Calculated properties

At the RPBE on rescaled r²SCAN geometries level, one additional C atom incorporated in an amorphous TiSi matrix (single cell, lowest-energy configuration, local environment Ti (2.06, 2.10, 2.13, 2.19, 2.19, 2.21 Å), no ZPE) (remark: not checked against measurements; a site's energy may be too low, if the glass itself settled; a most stable site has a host atom moved to another place, and a lower one may have been missed; a learned potential made the glass) shows a lowest-energy-site solution energy per atom vs. diamond of -0.66 eV. According to HSE, Si on Zr's site next to a vacancy of O in monoclinic ZrO2 (space group P21/c) (charge +1, spin 1/2, on the O site with 3 Zr at a mean 2.09 Å, about C1 symmetry, nucleus: O with 3 Zr at 2.05 to 2.13 Å, 3.49 Å from the atom with the most spin) (remark: this charge is never the stable one) has an isotropic ¹⁷O HFCC of -9.27 MHz, an electron–nuclear dipolar coupling constant T for ¹⁷O (A∥ = A_iso + 2T) of -3.57 MHz, a ¹⁷O NQCC of 0.75 MHz, a quadrupole asymmetry parameter of 0.60, a net spin within the atom's Voronoi cell of 0.051 electrons and an atomic s spin population ρ_s (PAW sphere) of 0.001 electrons.